{"formula": "Ta(OEt)5 adsorbed on bare Cu(111)", "case": "not dissociated, surface concentration 0.67E14 cm-2", "xc": "r2SCAN+rVV10", "shortest bond from adsorbate Ta to surface Cu [Å]": 2.94, "shortest bond from adsorbate O to surface Cu [Å]": 2.04, "largest change in Ta-O bond length on adsorption [Å]": 0.119, "largest change in C-O bond length on adsorption [Å]": 0.029, "largest change in C-H bond length on adsorption [Å]": 0.012}